Computed values

Task: estimate the r2SCAN meta-GGA result for Y2Co3Ru (space group R-3m).
Answer: net magnetization 0.74 Bohr magnetons per atom

Task: estimate the r2SCAN+rVV10 result for orthorhombic CeCsSiSe₄ (space group P2₁2₁2₁, orthorhombic) (remark: the magnetic order is undecided).
Answer: net magnetization 0.14 Bohr magnetons per atom

Task: estimate the r2SCAN meta-GGA result for BaCu3SbO5 (space group Immm).
Answer: net magnetization 0.00 Bohr magnetons per atom

Q: What does r2SCAN+rVV10 give for monoclinic GaSnO₄N (space group Pc, monoclinic)?
A: The net magnetization is 0.00 Bohr magnetons per atom.